First-principles data

With MVS, we obtain for Ti4Co3Cu (Pmmm) (+3% shear strain between [100] and [010]) a theoretical E$_{g}$ of 0.00 eV.
Calculations on wolframite-type NiMoO$_{4}$ (under biaxial strain of -3% in the (001) plane) with r2SCAN+rVV10 (remark: not the ground state) yield a cell volume per atom of 10.0 Å^3/atom.
Calculations on rhombohedral Ca$_{4}$ZnSe$_{5}$ (R-3m, #166) with GW (G₀W₀@PBEsol) yield a theoretical E$_{g}$ of 3.00 eV.
With HSE06, we obtain for tetragonal Ag$_{5}$Cu$_{3}$ (P4/mmm, #123) a theoretical E$_{g}$ of 0.00 eV.
Calculations on tetragonal PtNi$_{2}$Zn (I-4m2, #119) with MACE-MPA-0 (machine-learned potential) yield a cell volume per atom of 12.8 Å^3/atom.
With HSE06, we obtain for TaVGa2 (Amm2) (remark: without LO-TO splitting) a top zone-centre optical mode of 313 1/cm.
Calculations on orthorhombic TiIrPtAu (Pmmm, #47) (constrained to the TiIrPtNi lattice) with PBEsol (remark: without LO-TO splitting) yield a top zone-centre optical mode of 275 1/cm.
Calculations on BaSr3S4 (P4/mmm) with RS-DDH yield a theoretical E$_{g}$ of 3.73 eV.
Calculations on Zn3In2O6 (R3m) with HSE06 (remark: without LO-TO splitting) yield a top zone-centre optical mode of 712 1/cm.
Calculations on L10 VPt with PBEsol+D3(BJ)-ATM yield a lowest optical phonon frequency at Γ (imaginary shown as negative) of 185.4 1/cm.
With LDA (VWN), we obtain for tetragonal SiGeC$_{2}$ (P-4m2, #115) (remark: doubtful: it includes the strain energy of another functional's geometry) an energy relative to the composition-weighted average of SiC and GeC in their F-43m forms of 6.361 meV/atom.
With r²SCAN, we obtain for tetragonal Cd$_{4}$HgTe$_{5}$ (I-4, #82) an electron band mass of 0.07 m0.